{"formula": "Ga₂Ti₂O₇", "sg": "P2₁/c", "xc": "r2SCANh", "ΔHf [eV per atom]": -2.70}